Formula	Symmetry	Theory	Remark	Enthalpy of mixing ΔH_mix from the I4̄m2 end members ScTaO₄ and LaTaO₄ [meV atom⁻¹]
orthorhombic LaO₈ScTa₂	C222	SevenNet-l3i5 (machine-learned potential)	doubtful: the cell and its end members may not have kept one structure	6.102